First-principles data

| Crystal | Symmetry | Case | Method | Remark | Result |
|---|---|---|---|---|---|
| Ge5Si2C | Pm, #6 | neutral Ge-on-C antisite defect, 32-atom simulation cell | DFT-r2SCAN | - | average outward movement of the atoms coordinating the defect site 0.324 Å; maximum change in position of a host atom 0.399 Å |
| Hf2SnSe6 | - | vanadium incorporated on the Sn sublattice in a sheet, 1 of 4 replaced | DFT-PBEsol | - | substitutional energy -0.94 eV |
| MnNi6Zn | P4/mmm, #123 | neutral Ni-on-Mn antisite defect, relative to the pure elements, supercell of 32 atoms | r²SCAN+rVV10 | - | defect formation enthalpy ΔH_f 0.98 eV |
| Sc2MnGe2 | P4/mbm, #127 | (100) face, thickness t = 6.5 Å | DFT-r2SCAN | not the ground state | N(E) within ~0.2 eV of E_F 0.655 states/eV per atom; maximum local spin moment 4.207 μB |
| epsilon-FeSi | P213, #198 | (001) face, thickness t = 4.4 Å | DFT-PBEsol | - | net spin moment 0.74 μB/atom |
| Sc7NiCl12 | R-3, #148 | neutral Sc vacancy (next to 5 Cl and 1 Ni), relative to the pure elements, supercell of 40 atoms | DFT-r2SCAN | - | defect formation enthalpy ΔH_f 2.25 eV |
| Mg3Cd3Zn2Se8 | P-4, #81 | Sb incorporated on the Cd sublattice (site 2 of 2), 1 of 6 replaced | DFT-HSE06 | doubtful | calculated maximum gap around the Fermi energy 0.660 eV; net magnetic moment of the simulation cell (spin only) 0.250 μB; maximum local spin moment 0.104 μB |
| Fe4CoPd2Ni | P4mm | (110) surface, 9.4 Å film | DFT-PBEsol | - | N(E) within ~0.2 eV of E_F 0.895 states/eV per atom; DOS spin polarization near E_F -64.51 %; maximum local spin moment 3.167 μB |